Calculated properties

With r2SCAN meta-GGA, we obtain for BaMg2WN4 (P3121) (temperature: 300) a largest principal value of the lattice thermal conductivity tensor at 300 K calculated with the r²SCAN functional of 8.16 W/m-K, a κL (avg., isotopically pure, 300 K, r2SCAN-BTE) of 8.01 W/m-K, a four-phonon contribution to the total scattering rate of heat-carrying phonons at 300 K (BTE, r2SCAN) of 2.5 %, a r2SCAN BTE mean free path Λ50 at 50% thermal conductivity accumulation at 300 K of 104.0 nm, a lattice thermal conductivity along the a axis at 300 K from the Boltzmann transport equation with r2SCAN of 7.84 W/m-K and a lattice contribution to the thermal conductivity along b at 300 K (Boltzmann transport, r2SCAN meta-GGA) of 7.84 W/m-K.

With r2SCAN meta-GGA, we obtain for rhombohedral Ba2Hf7O16 (R-3, #148) a largest principal value of the lattice thermal conductivity tensor at 300 K calculated with the r²SCAN functional of 6.15 W/m-K.

Calculations on monoclinic AlBa3LaO8Si (Pc, #7) (temperature: 300) with r2SCAN meta-GGA yield a largest principal value of the lattice thermal conductivity tensor at 300 K calculated with the r²SCAN functional of 1.17 W/m-K, a κL (avg., isotopically pure, 300 K, r2SCAN-BTE) of 1.04 W/m-K, a four-phonon contribution to the total scattering rate of heat-carrying phonons at 300 K (BTE, r2SCAN) of 23.7 %, a r2SCAN BTE mean free path Λ50 at 50% thermal conductivity accumulation at 300 K of 9.6 nm, a lattice thermal conductivity along the a axis at 300 K from the Boltzmann transport equation with r2SCAN of 1.00 W/m-K and a lattice contribution to the thermal conductivity along b at 300 K (Boltzmann transport, r2SCAN meta-GGA) of 1.17 W/m-K.

Calculations on triclinic La2Mo2O12TaTl (P-1, #2) (temperature: 300) with r2SCAN meta-GGA yield a largest principal value of the lattice thermal conductivity tensor at 300 K calculated with the r²SCAN functional of 1.01 W/m-K, a κL (avg., isotopically pure, 300 K, r2SCAN-BTE) of 0.79 W/m-K, a four-phonon contribution to the total scattering rate of heat-carrying phonons at 300 K (BTE, r2SCAN) of 23.1 %, a r2SCAN BTE mean free path Λ50 at 50% thermal conductivity accumulation at 300 K of 0.9 nm, a lattice thermal conductivity along the a axis at 300 K from the Boltzmann transport equation with r2SCAN of 1.00 W/m-K and a lattice contribution to the thermal conductivity along b at 300 K (Boltzmann transport, r2SCAN meta-GGA) of 0.83 W/m-K.